DFT results

PBEsol run on HfO₂ in the monoclinic P21/c phase, in-plane lattice fixed to the polar phase's (001) plane at +3% biaxial strain, most stable orientation of this phase (remark: not checked against measurements) finished: total energy difference with respect to the Pca2_1 ferroelectric film = -127.6 meV per formula unit
RPBE//rev-vdW-DF2 run on the reaction TiCl4(g) + 4 SiH3N(CH3)2(g) → TiSi2(s) + 4 CH3NCH2(g) + 2 SiCl2(g) + 8 H2(g) (remark: this method missed its lab check, putting depositions too far uphill) finished: ZPE-uncorrected reaction energy (electronic energies only) = 7.69 eV, ΔrG at 200 °C, pi = 1 bar for every gas = 1.22 eV, ΔrG at 300 °C, pi = 1 bar for every gas = 0.08 eV, ΔrG at 400 °C, pi = 1 bar for every gas = -1.06 eV
transition-state theory on r2SCAN+rVV10 run on OH/NH-covered β-Si₃N₄(0001), with 6.0 OH nm⁻² and 6.0 NH nm⁻², trichloro(cyclopentadienyl)hafnium adsorbed, A = 1.50 nm² per cell (remark: not checked against measurements; includes a surface proton's move; the slab has a lower form) finished: Arrhenius parameter Ea of molecular desorption at 250 °C = 1.10 eV, log10 of the frequency factor for molecular desorption in s⁻¹ at 250 °C = 18.8, log10(k_des/s⁻¹) for molecular desorption at 150 °C = 5.7, log10(k_des/s⁻¹) for molecular desorption at 250 °C = 8.2, log10(k_des/s⁻¹) for molecular desorption at 350 °C = 9.9, log10(k_des/s⁻¹) for molecular desorption at 450 °C = 11.1
LDA run on a 5-layer stack of MoS2 in AbA CaC BcB CaC AbA stacking, sites lettered from the bottom, anions in capitals (remark: not checked against measurements) finished: electrostatic potential offset of layer 2 relative to layer 1 (averaged over each layer's atoms, layers labelled from the bottom) = 96.4 mV, electrostatic potential offset of layer 3 relative to layer 2 (averaged over each layer's atoms, layers labelled from the bottom) = 80.8 mV, electrostatic potential offset of layer 4 relative to layer 3 (averaged over each layer's atoms, layers labelled from the bottom) = -80.8 mV, electrostatic potential offset of layer 5 relative to layer 4 (averaged over each layer's atoms, layers labelled from the bottom) = -96.4 mV
scalar-relativistic r2SCAN run on isolated neutral Mn–Ru diatomic system, lowest state found, V(r)/(Z_1Z_2e²/4πε_0r) (remark: not checked against measurements) finished: screening function at an interatomic distance of 2 Å = -0.000207
r2SCAN molecular dynamics run on p(2×2) asymmetric-dimer model of clean Si(100), one impact of a neutral 5 eV F atom, target at 0 K, bombarded at normal incidence, line of incidence 1.79 Å from Si in the surface plane and 0.84 Å from Si 1.4 Å beneath it, depth zero at the highest host atom, negative on the vacuum side (remark: the total energy wasn't well conserved; one trajectory, not a mean) finished: kinetic energy of the impinging particle at a simulation time of 39.1 fs = 4.80 eV, kinetic energy of the impinging particle at a simulation time of 48.7 fs = 3.72 eV, kinetic energy of the impinging particle at a simulation time of 71.9 fs = 1.87 eV, kinetic energy of the impinging particle at a simulation time of 105.4 fs = 1.00 eV, kinetic energy of the impinging particle at a simulation time of 171.1 fs = 0.36 eV, kinetic energy of the impinging particle at a simulation time of 243.1 fs = 0.22 eV
ωB97M-V/SMD//B3LYP-D4 run on the aqueous cleavage of the Ge-H bond of GeH(GeH3)2-H (a cluster model of germanium) by HF with HCl, 3 further explicit waters, etchant at 1 mol/L, its parts already together, direct path with no adduct (remark: this method missed its lab check; the change with temperature is unreliable; ωB97M-V's barriers for Ge and SiGe are far above those from measured etch rates) finished: largest free energy barrier at 80 °C measured from the reactants or any preceding minimum = 129.6 kJ/mol, common logarithm of the transition-state theory (TST) rate per bond per second with 1 molar pre-associated etchant at 80 °C = -6.3
ωB97X-D3(BJ) run on gaseous Al(C5Me5)Me2, name: dimethyl(pentamethylcyclopentadienyl)aluminium finished: Hirshfeld atomic charge of Al = 0.47 e, Hirshfeld charge on the pentamethylcyclopentadienyl ligand = -0.01 e, Hirshfeld fragment charge per coordinated methyl group = -0.23 e
rev-vdW-DF2 run on Al(CH₃)₂Br(a) → Al(CH₃)₂(a) + Br(a) on Al₃Sc(111)-Al/Sc (remark: the saddle is mainly another motion than the bond's breaking) finished: d(Al–Br) at the transition state for the bond being cleaved = 2.61 Å, TS imaginary mode frequency with a frozen slab (absolute value) = 29 cm^-1, q_ads(TS), net Bader charge = -0.31 e, ZPE correction to the forward barrier = -0.02 eV
r2SCAN run on amorphous InGaZnO₄ quenched at 3 K/ps, In atom (neighbours O at 2.00, 2.01, 2.20, 2.21 and 2.39 Å; nearest metal Zn at 3.08 Å; 3.88 Å from the defect) at an O vacancy (charge +2; the missing O was bonded to 2 Ga and 1 Zn; nearest metals Ga at 1.9 Å, Ga at 2.0 Å, Zn at 2.7 Å, Zn at 2.8 Å and Zn at 3.2 Å) (remark: not checked against measurements; a learned potential made the glass; without the cell's charged background, about 0.2 eV higher per unit of positive charge; with the core hole its sign may differ) finished: initial-state In 1s binding energy relative to the average for indium in the defect-free film = 0.25 eV, initial-state In 1s core-level binding energy shift relative to the same atom in the defect-free structure = 0.74 eV
PBEsol (partly with r2SCAN force constants) + T-matrix and Boltzmann transport run on rock salt magnesium oxide, Feᵢ defect, defect charge +2, spin moment 4 μB, concentration 1·10²⁰ cm⁻³, neglecting scattering by free electrons and holes (remark: the same calculation in r2SCAN missed its lab check on dopants that give free carriers; the defect's scattering is probably a little low; leaves out scattering by the defect's spin or reorientation) finished: average inverse relaxation time for phonon-defect scattering at 2 THz (force-constant change ΔK only) = 88 ns⁻¹, average inverse relaxation time for phonon-defect scattering at 3 THz (force-constant change ΔK only) = 400 ns⁻¹, average inverse relaxation time for phonon-defect scattering at 4 THz (force-constant change ΔK only) = 250 ns⁻¹, average inverse relaxation time for phonon-defect scattering at 6 THz (force-constant change ΔK only) = 250 ns⁻¹, average inverse relaxation time for phonon-defect scattering at 8 THz (force-constant change ΔK only) = 220 ns⁻¹, average inverse relaxation time for phonon-defect scattering at 12 THz (force-constant change ΔK only) = 300 ns⁻¹
LAK + Landauer transport run on the Σ43 (761)[-111] symmetric tilt grain boundary in bcc Mo (remark: the same calculation in r2SCAN missed its lab check; may not be converged) finished: resistance-area product = 0.653 fΩ m², mean reflection coefficient for electrons = 42.4 %, Landauer–Büttiker conductance per unit area = 0.6490 ×10¹⁵ S/m²